Computed values

r2SCAN run on F_O defect in a-In-Zn-O (In/Zn = 1/3), at an O site originally bonded to Zn at 1.95 Å, Zn at 2.00 Å, Zn at 2.03 Å, In at 2.05 Å, Fermi level at the conduction band minimum, against ½F2 and ½O2 (remark: a learned potential made the glass; not checked against measurements; one site in one model; includes a lasting rearrangement of the glass) finished: charged-state formation energy (q = +1) = -1.30 eV